At the LAK on r2SCAN geometries level, an O atom (bonded to 3 In and 1 Ga; 3.15 Å from the defect) at an O vacancy holding one H (charge +1; as H on metal; the missing O was bonded to 2 In and 1 Zn; nearest metals In at 2.1 Å, In at 2.1 Å, Zn at 2.7 Å, Zn at 3.6 Å and Zn at 3.6 Å) in amorphous InGaZnO4 of low density (5.53 g/cm³) (remark: such values missed their lab check; a learned potential made the glass) shows a ¹⁷O quadrupolar coupling constant C_Q of -2.46 MHz.